First-principles data

formula & space group & case & theory & remark & result & measured \\
\hline
lanthanum nitride (LaN) & P6$_3$/mmc & - & rSCAN & doubtful: it includes the strain energy of another functional's geometry & energy relative to the wurtzite structure 263.4 meV/atom & - \\
Sc-Zr-Cu compound Sc$_3$ZrCu$_2$ & P4/mmm & biaxially strained by +1.2% in the (001) plane & PET-OMat-S (machine-learned potential) & - & lowest optical phonon at the zone centre (negative if imaginary) 90.28 cm⁻¹ & - \\
gray As & R-3m & -1% uniaxial strain along [11-20] & r²SCAN+D3(BJ) & - & lattice constant a 3.756 Å; lattice constant c 10.69 Å; density 5.753 g/cm³; mean distance to the nearest neighbour 2.504 Å; shortest distance from As to its first shell of neighbours 2.504 Å; longest distance from As to its first shell of neighbours 2.519 Å & unstrained As (A7, R-3m): a = 3.763, c = 10.555 Å (293 K); unstrained As (gray arsenic (α), R-3m): density = 5.73 g/cm³ \\
TiSnS2Se2 & Pm & - & HISS & doubtful & calculated band gap 0.3 eV & - \\